With r²SCAN on HSE06 geometries, we obtain for an oxygen–vacancy defect pair (O_N–V_Al) in wurtzite AlN (charge -1, spin 1/2, about C1 symmetry, nucleus: N with 3 Al at 1.86 to 1.88 Å, with the most spin) a quadrupolar coupling constant C_Q for nitrogen-14 of 4.88 MHz and a spin density integrated over the atom's Voronoi cell of 0.741 electrons.

With HSE06, we obtain for arsenic substituting for nitrogen (As_N) in β-Si₃N₄ (charge -1, spin 1/2, on the N site with 3 Si at a mean 1.74 Å, about C1 symmetry, nucleus: N with 3 Si at 1.71 to 1.76 Å, 1.76 Å from the atom with the most spin) (remark: this charge is never the stable one; the sign means little, as η is near 1) a quadrupolar coupling constant C_Q for nitrogen-14 of 1.38 MHz and an EFG asymmetry parameter η of 0.98.